Simulation summary

TiCuSb (I4/mmm) | DFT (LDA) | density of states N(E) averaged over approximately EF ± 0.4 eV: 0.671 states/eV per atom
TiV2Ir (P42/mmc), neutral V-on-Ir antisite, 32-atom cell | DFT-PBEsol | density of states N(E) averaged over approximately EF ± 0.4 eV: 0.908 states/eV per atom
ZrPd2Sb (P6_3/mmc, #194), neutral zirconium vacancy, supercell size: 32 atoms | rev-vdW-DF2 | density of states N(E) averaged over approximately EF ± 0.4 eV: 0.589 states/eV per atom
Zr6MnIn2 (P-62m), neutral Zr interstitial, 27-atom cell | MS-PBEl | density of states N(E) averaged over approximately EF ± 0.4 eV: 0.994 states/eV per atom
ZrPt3Se5Te3 (P3m1, #156), sulfur replacing selenium (site 5 of 5), 1 out of 15 | TM | density of states N(E) averaged over approximately EF ± 0.4 eV: 0.342 states/eV per atom
TaCoAl2 (P4/mmm, #123) | optB88-vdW | density of states N(E) averaged over approximately EF ± 0.4 eV: 0.453 states/eV per atom
MnAl (P4/mmm, #123), zirconium replacing manganese, 1 out of 16 | hybrid DFT (HSE06) | density of states N(E) averaged over approximately EF ± 0.4 eV: 0.378 states/eV per atom | spin polarization ratio near the Fermi energy: -29.28 % | cell spin magnetic moment: 57.51 μB | largest atomic spin magnetic moment: 4.208 μB
W2Ir3Zn (P4/mmm, #123), neutral nitrogen interstitial, supercell size: 24 atoms | hybrid DFT (HSE06) | density of states N(E) averaged over approximately EF ± 0.4 eV: 0.339 states/eV per atom
Nb2Co3Cu (R-3m, #166), neutral copper vacancy, supercell size: 24 atoms | hybrid DFT (HSE06) (remark: doubtful: the cells may be in different spin or electronic states, so their differences needn't come from the stated change) | density of states N(E) averaged over approximately EF ± 0.4 eV: 0.502 states/eV per atom | cell spin magnetic moment: 28.74 μB
NbWSi2C4 (P3m1) | hybrid DFT (HSE06) | density of states N(E) averaged over approximately EF ± 0.4 eV: 0.245 states/eV per atom
Hf2NiAl3 (P6_3/mmc, #194) | HSEsol | density of states N(E) averaged over approximately EF ± 0.4 eV: 0.607 states/eV per atom
Y3CuAl3 (P-1) | DFT (r2SCAN) | density of states N(E) averaged over approximately EF ± 0.4 eV: 0.738 states/eV per atom